{"compound": "MoGe2", "space_group": "P6_222, #180", "method": "HSE06", "calculated energy band gap [eV]": 0.35, "expt.": "MoGe2 (phase not stated): band gap 0 eV (metallic, no gap)"}
{"compound": "Mo2ZrO8", "space_group": "C2/c, #15", "method": "HSEsol", "formation enthalpy [eV per atom]": -2.41}
{"compound": "InZn2Zr2", "space_group": "Cmmm, #65", "method": "r²SCAN", "ρ [g/cm³]": 7.53, "energy relative to the most stable decomposition products [meV per atom]": -15, "crystal binding energy relative to isolated atoms [eV per atom]": 3.76, "N(E_F) [per eV per atom]": 0.45}
{"compound": "Ca3Ga2P4", "space_group": "C2/c", "system": "neutral Ga vacancy", "method": "r²SCAN", "change in net magnetic moment per vacancy [Bohr magnetons]": 0.00}
{"compound": "Ru3Hf5 (103) surface", "space_group": "P4/mmm, #123", "method": "r²SCAN", "specific surface energy [J/m2]": 2.27}
{"compound": "Sm3Si6N11", "space_group": "P4bm, #100", "method": "HSE06", "remark": "4f levels left out", "calculated energy band gap [eV]": 4.19}
{"compound": "hexagonal MnCsF3", "system": "gap: HSE06, wavelength: 589, thickness: 500", "method": "r2SCAN+U with independent particles and HSE06's gap, where absorption reaches 1 per μm", "remark": "0.97 eV above the gap", "absorption onset (α = 1 μm⁻¹) [eV]": 6.66}
{"compound": "IrTi3O (130) surface", "space_group": "Cmcm, #63", "method": "r²SCAN", "specific surface energy [J/m2]": 1.90}
{"compound": "Ni7B3", "space_group": "P6_3mc, #186", "method": "r²SCAN", "elastic shear modulus [GPa]": 74, "E [GPa]": 202}
{"compound": "Ag6SiO4(SO4)", "space_group": "I41/amd", "method": "HSE06", "calculated minimum direct band gap [eV]": 0.91, "calculated band gap with SOC [eV]": 0.90}
{"compound": "MnPt8", "space_group": "I4/mmm", "system": "(301) surface", "method": "r²SCAN", "workfunction [eV]": 5.48}
{"compound": "GdInO3", "space_group": "Ibca", "system": "neutral Gd vacancy, Gd-rich", "method": "r²SCAN", "formation energy [eV]": 12.66}
{"compound": "AlZnAu2", "space_group": "P4mm, #99", "method": "r²SCAN", "elastic shear modulus [GPa]": 40, "E [GPa]": 106}
{"compound": "CuY3SiSe7", "space_group": "P6_3, #173", "method": "HSE06", "formation enthalpy [eV per atom]": -1.52}
{"compound": "AuCu4Gd", "space_group": "F-43m, #216", "method": "r²SCAN", "formation enthalpy [eV per atom]": -0.31}
{"compound": "Ni4GeSi3", "space_group": "P21/m", "system": "interstitial He", "method": "r²SCAN", "He binding energy (one added atom) [eV]": -3.65, "volume change on inserting one He atom [Å³]": 7.4, "ΔM_tot of the cell on adding one He atom [Bohr magnetons]": 0.00}
{"compound": "In2Ca3O6", "space_group": "Pmc2_1, #26", "method": "r²SCAN", "ρ [g/cm³]": 5.08, "energy relative to the most stable decomposition products [meV per atom]": 30, "crystal binding energy relative to isolated atoms [eV per atom]": 5.14}
{"compound": "AlSrSiN3", "space_group": "P2_1, #4", "system": "neutral nitrogen monovacancy, N-rich", "method": "r²SCAN", "formation energy [eV]": 5.26}
{"compound": "V2CuTe4", "space_group": "C2/m, #12", "method": "r2SCAN+rVV10", "remark": "the magnetic order is undecided", "magnetization M [μB per atom]": 0.55}
{"compound": "Sn4Cd4O11", "space_group": "P1, #1", "system": "neutral oxygen monovacancy, O-rich", "method": "r²SCAN", "formation energy [eV]": 2.95}
{"compound": "AgIn2", "space_group": "Fm-3m", "system": "(110) surface", "method": "r²SCAN", "specific surface energy [J/m2]": 0.63}
{"compound": "Ni4TiP2", "space_group": "P4_2/mnm, #136", "method": "r²SCAN", "bulk elastic modulus [GPa]": 208}
{"compound": "MgZn3Te4", "space_group": "P-43m", "method": "r²SCAN", "formation enthalpy [eV per atom]": -0.68}
{"compound": "MnCoO3", "space_group": "R-3, #148", "method": "r2SCAN+U", "elastic shear modulus [GPa]": 86, "E [GPa]": 226}